| formula | system | functional | remark | overall barrier (largest rise from any state to a later one, desorption included) [eV] |
|---|---|---|---|---|
| α-cristobalite SiO2(101) with 4.9 single silanols per nm² | reaction O-AlEt2* + OH → O-AlEt(CH2CH2)* + H2O (hydrogen abstraction by a radical; following O-H* + AlEt3 → O-AlEt2* + C2H6; the grafted Al is bonded to one O and one OH of the surface), 1.63 nm² cell | RPBE//r2SCAN+rVV10 | not checked against measurements; no saddle was found | 0.23 |